First-principles data

rigid-ion Morse (force field) gives ZrGeO4 (I41/a) an elastic stiffness constant C$_{44}$ of 89.39 GPa, a ν$_H$ of 0.296, a longitudinal wave speed c$_L$ in a polycrystal of 8.201 km s⁻¹, a polycrystalline transverse sound velocity of 4.412 km s⁻¹ and a Θ$_D$ (elastic) of 669.0 K.
hybrid DFT (HSE06) gives a (100)-oriented Pb$_3$SnSe$_4$ surface (I4/mmm, tetragonal) (12.1-Å-thick slab) (remark: doubtful: it includes the strain energy of another functional's geometry) an E$_{surf}$ of 0.12 J m⁻².
hybrid DFT (HSE06) gives a (010)-oriented In$_3$GaN$_2$As$_2$ surface (Cm, monoclinic) (5.7-Å-thick slab) an ionization energy of 5.52 eV.
DFT (r2SCAN) predicts that Cd substituting for Ta in Ta2Si (I4/mcm) (1 in 16) has a density of states N(E) averaged over approximately E$_F$ ± 0.4 eV of 0.518 states/eV per atom.
DFT (r2SCAN) gives InAlO3 (Pnma) a volume of 9.8 Å^3/atom.
HSE06@PBE gives LiBC (P6$_3$/mmc, hexagonal) a theoretical energy band gap of 1.57 eV.
hybrid DFT (HSE06) predicts that substitutional S on the P site ($\mathrm{S_{P}}$) (next to 4 Al) in Al$_3$BP$_2$As$_2$ (Pmm2, orthorhombic) (1 out of 18) has a theoretical largest E$_g$ near the Fermi energy of 1.349 eV and a theoretical E$_{gap}$ (HOMO-LUMO) of 0.000 eV.
MACE-MPA-0+D3(BJ) (machine-learned potential) predicts that rhombohedral Ba2AuN(11-20) surface (#166) (film thickness 14.0 Å) has an E$_{surf}$ of 0.60 J m⁻².
vdW-DF2 gives a neutral Sc interstitial ($\mathrm{Sc_{i}}$) in Y$_6$ScAlN$_8$ (P2/m, monoclinic) (32-atom supercell) a theoretical largest E$_g$ near the Fermi energy of 0.449 eV and a theoretical E$_{gap}$ (HOMO-LUMO) of 0.000 eV.
DFT (r2SCAN) predicts that a neutral Al monovacancy ($\mathrm{V_{Al}}$) (site 1 of 5) in InAl$_5$N$_4$P$_2$ (Cm, monoclinic) (supercell size: 36 atoms, reference: pure elements) (remark: doubtful) has a defect formation enthalpy ΔH$_f$ of 1.37 eV.
DFT (PBEsol) gives FeAlO$_4$ (I4$_1$md, tetragonal) (remark: not the ground state) a volume of 8.9 Å^3/atom.
DFT-LDA gives a (100)-oriented ordered Hg$_{0.4}$Zn$_{0.6}$Te surface (I$\bar{4}$m2, tetragonal) (6.6-Å-thick slab) an ionization energy of 5.07 eV.
HISS predicts that the (010) surface of MgPb3S3Se (Cm) (10.2 Å film) has a theoretical energy band gap of 1.49 eV.
HSE06+D3(BJ) predicts that NbVSe$_4$ (C2/m, monoclinic) has a magnetic moment of 0.33 μB/atom.
DFT (PBEsol) gives a (001)-oriented YSeO$_3$F surface (P2$_1$/c, monoclinic) (7.0-Å-thick slab) a conduction band minimum below the vacuum level of 2.14 eV.
HSE03 predicts that a neutral Ni-on-Co antisite (next to 7 Co, 1 Mo, 1 Ni and 3 Ta) in Ta2MoCo8Ni (P3m1) (36-atom cell) (remark: doubtful: the cells may be in different spin or electronic states, so their differences needn't come from the stated change) has a density of states N(E) averaged over approximately E$_F$ ± 0.4 eV of 0.530 states/eV per atom, a spin polarization near the Fermi level of -4.67 % and a net magnetic moment of the simulation cell (spin only) of 37.63 μ_B.